Calculated properties

formula & case & theory & remark & core-level Ir 4f7/2 binding energy (from the Fermi level, calibrated to one measured line) [eV] & core-level Ir 4f7/2 binding-energy shift (relative to the substrate's own line) [eV] & initial-state part of the Ir 4f7/2 shift (relative to the substrate's own line) [eV] & final-state (screening) part of the Ir 4f7/2 shift (relative to the substrate's own line) [eV] \\
\hline
bare Ir(111) & surface Ir atom (bonded to H and 9 Ir; level with the adsorbate-free surface's top heavy atom; one of 2 alike) beside reacted Si2H6 (split into H2Si2 (on Ir) and 4 × H (on Ir)), coverage 0.98 per nm² & r2SCAN ΔSCF on r2SCAN+rVV10 geometries & its lab check passed, but had no case like this; other products may be lower & 60.34 & -0.47 & -0.49 & 0.02 \\